formula; case; theory; remark; Zn 1s XPS binding energy shift (initial-state approximation) referenced to the mean of all Zn sites in the defect-free film [eV]; initial-state Zn 1s core-level binding energy shift relative to the same atom in the defect-free structure [eV]
non-crystalline InGaZnO4 formed by cooling at 270 kelvin per picosecond; "Zn atom (bonded to 5 O; 3.80 Å from the defect) at an O vacancy holding two H (charge 0; as two H on metals; the missing O was bonded to 2 In and 2 Ga; nearest metals Ga at 1.8 Å, In at 2.1 Å, Ga at 2.4 Å, In at 2.5 Å and In at 3.6 Å)"; r2SCAN meta-GGA; "not checked against measurements; a learned potential made the glass; with the core hole its sign may differ"; 0.11; 0.22